Calculated properties

## Cr3SBr7 (P3m1)
r2SCAN+U+rVV10 results
hole mass (in the ab plane): 3.0 m_e
hole mass (along c): 5.1 m_e

## C28H26Mn2N4O10 (P-1, No. 2)
r2SCAN+rVV10 results
hole mass (at 19° from [1−11]): 17 m_e

## CsN2H5 (Pnma, No. 62)
r2SCAN meta-GGA results
hole mass (along b): 4.1 m_e
hole mass (along c): 11 m_e
hole mass (along a): 24 m_e

## Pu2CdTl3S6 (C2/m, No. 12)
r2SCAN+rVV10 results
hole mass (along b): 21 m_e

## CsBa2VCl8 (P2/m)
r2SCAN+U+rVV10 results
hole mass (along b): 4.5 m_e
hole mass (at 11° from the normal to the bc plane): 18 m_e
hole mass (at 11° from c): 32 m_e

## Sn3F8 (P21/c, No. 14)
r2SCAN+rVV10 results
hole mass (at 22° from the normal to the ab plane): 1.9 m_e
hole mass (along b): 4.0 m_e
hole mass (at 22° from a): 9.6 m_e

## NbZrFeCaO7 (Cc, No. 9)
r2SCAN+U results
hole mass (along b): 0.98 m_e
hole mass (along [101]): 20 m_e

## C21H19P (P1, No. 1)
r2SCAN+rVV10 results
hole mass (at 3° from a): 1.3 m_e
hole mass (at 7° from the normal to the ab plane): 5.8 m_e
hole mass (at 7° from the normal to the ac plane): 29 m_e

## MnZnNa2O4 (P2/m, No. 10)
r2SCAN+U results
hole mass (along b): 0.74 m_e
hole mass (along a): 2.0 m_e

## PaGa2NaCl8 (P2/m, No. 10)
r2SCAN+rVV10 results
hole mass (at 13° from c): 3.2 m_e
hole mass (at 13° from the normal to the bc plane): 3.9 m_e
hole mass (along b): 7.1 m_e

## HfAg3Y3Se8 (R-3m, No. 166)
r2SCAN+rVV10 results
hole mass (in the ab plane): 0.68 m_e
hole mass (along c): 0.46 m_e

## Fe3P6O20 (C2221, No. 20)
r2SCAN+U results
hole mass (along a): 2.7 m_e
hole mass (along b): 4.0 m_e

## Ca3Se2S (Immm, No. 71)
r2SCAN+rVV10 results
hole mass (along a): 0.50 m_e
hole mass (along c): 0.84 m_e
hole mass (along b): 0.98 m_e

## LuOBr (P4/nmm, No. 129)
r2SCAN+rVV10 results
hole mass (in the ab plane): 2.4 m_e
hole mass (along c): 1.1 m_e

## C36H29N3O8 (P1, No. 1)
r2SCAN+rVV10 results
hole mass (at 6° from [1−1−1]): 37 m_e

## HgCaF6 (R-3, No. 148)
r2SCAN meta-GGA results
hole mass (in the ab plane): 10 m_e
hole mass (along c): 9.9 m_e

## PdNa2O2 (Cmc21, No. 36)
r2SCAN meta-GGA results
hole mass (along a): 1.5 m_e
hole mass (along b): 7.0 m_e
hole mass (along c): 17 m_e

## IrCdTeO6 (P-31c, No. 163)
r2SCAN meta-GGA results
hole mass (in the ab plane): 1.8 m_e
hole mass (along c): 10 m_e

## AgTl2LiS4 (I-4, No. 82)
r2SCAN+rVV10 results
hole mass (in the ab plane): 0.94 m_e
hole mass (along c): 1.1 m_e

## Cs3YAc2O6 (C2/m)
r2SCAN meta-GGA results
hole mass (at 15° from [10−1]): 1.6 m_e
hole mass (along b): 3.9 m_e
hole mass (at 9° from [101]): 5.9 m_e

## RbAcCoO4 (P21/m)
r2SCAN+U results
hole mass (along a): 29 m_e
hole mass (along b): 49 m_e

## Cs2PaSI5 (I4mm)
r2SCAN+rVV10 results
hole mass (in the ab plane): 2.1 m_e
hole mass (along c): 0.82 m_e

## Au(H5O2)(NO3)4·H2O (C2/c)
r2SCAN+rVV10 results
hole mass (at 17° from the normal to the ab plane): 15 m_e
hole mass (at 17° from a): 33 m_e
hole mass (along b): 45 m_e

## Al2ScSr3O8 (C2/c, No. 15)
r2SCAN meta-GGA results
hole mass (along c): 1.5 m_e
hole mass (along b): 1.6 m_e
hole mass (normal to the bc plane): 15 m_e